Calculated properties

optB88-vdW gives the (010) face of YIrC₂ [Amm2, No. 38] (slab thickness = 11.6 Å) an electronic DOS in a window of about ±0.2 eV centered on the Fermi energy of 0.177 states/eV per atom.

PBEsol gives the (10-10) face of ordered Si₀.₅Sn₀.₅ [P6₃mc, No. 186] (H-passivated thin film, t = 7.3 Å) an ionization energy of 4.6 eV.

HSE06@PBE gives the (11-20) surface of 2H-SiC [P63mc] (7.7 Å film, hydrogen-capped) an electron affinity of 1.7 eV.

PBEsol gives the (11-20) face of GaBAsSb [R3m, No. 160] (slab thickness = 3.8 Å) an ionization energy of 5.2 eV.

MACE-MPA-0 (machine-learned potential) gives a Sn-for-In substitution (Sn_In) in ordered In₀.₅AlGa₀.₅O₃ [R3, No. 146] (site fraction 1/4) a substitution energy of 0.7 eV.

r2SCAN predicts that a neutral missing C atom (V_C) in YC₆ [P6₃/mmc, No. 194] (42-atom supercell, C-rich conditions) (remark: doubtful: it includes the strain energy of another functional's geometry) has a defect formation enthalpy ΔH_f of 1.9 eV.

LDA gives a neutral missing Cd atom (V_Cd) in CaCdSi₂O₆ [C2/c, No. 15] (40-atom cell, chemical potentials of the pure elements) (remark: doubtful: it includes the strain energy of another functional's geometry) a defect formation enthalpy ΔH_f of 6.1 eV.

vdW-DF-cx predicts that the (001) surface of GeSiO4 [P21/c] (9.4 Å film) (remark: doubtful: it includes the strain energy of another functional's geometry) has a specific surface energy of 2.0 J/m2.

PBEsol predicts that the (001) face of Ni₃In₂Bi₂ [C2/m, No. 12] (slab thickness = 10.2 Å) has an electronic DOS in a window of about ±0.2 eV centered on the Fermi energy of 0.499 states/eV per atom.

PBEsol gives the (100) face of PtNiSi₂ [Pmn2₁, No. 31] (slab thickness = 3.5 Å) a specific surface energy of 1.9 J/m2.

LDA predicts that a neutral S-on-Se antisite (S_Se) (next to 3 W) in WHfS₂Se₂ [P3m1, No. 156] (24-atom cell, chemical potentials of the pure elements) (remark: doubtful: it includes the strain energy of another functional's geometry) has a defect formation enthalpy ΔH_f of -0.7 eV.

MACE-MPA-0 (machine-learned potential) predicts that YLuAl₂O₆ [R3, No. 146] has a G_H of 80.98 GPa, a Young's modulus (Voigt–Reuss–Hill average) of 211.1 GPa, a second-order elastic constant C11 of 320.1 GPa, a second-order elastic constant C12 of 143.4 GPa, a second-order elastic constant C13 of 113.7 GPa and a second-order elastic constant C33 of 247.7 GPa.